cobalt disilicide [Fm-3m, #225], fluorite-type structure, under a constant hydrostatic pressure of 8 GPa, in shear on (001) along [110], other stresses relaxed, stress and strain counted from the hydrostatic state | r2SCAN (remark: past the first instability in r2SCAN) | strain enthalpy at 14% shear strain 72.1 meV/atom | strain enthalpy at 15.8% shear strain 87.8 meV/atom | strain enthalpy at 16.6% shear strain 95.8 meV/atom | strain enthalpy at 17.5% shear strain 104.2 meV/atom | strain enthalpy at 21% shear strain 146.2 meV/atom | strain enthalpy at 24.5% shear strain 200.0 meV/atom
wurtzite AlN [P63mc], Ni on Al's site, in its lowest form at each charge | r2SCAN (remark: not checked against measurements) | lowest eigenvalue of the elastic dipole tensor in charge state -1, with the Fermi level at the VBM (positive for lattice expansion) -2.4 eV | middle principal elastic dipole moment at charge -1, Fermi level at VBM (sign convention: positive expands the crystal) 7.5 eV | largest principal value of the elastic dipole tensor in charge state -1 with the Fermi level at the VBM (positive for lattice expansion) 9.8 eV